Simulation summary

grain boundary diffusion of Hf along the Σ5 (310)[001] symmetric tilt grain boundary in fcc Cu
functional: RPBE
remark: the same calculation in r2SCAN missed its lab check
energy of the substitutional Hf above the most stable state of Hf there: 0.00 eV
energy of the pair of substitutional Hf and a vacancy on Cu sites above the most stable state of Hf there: 0.66 eV
energy of the Hf interstitial or interstitialcy above the most stable state of Hf there: 0.25 eV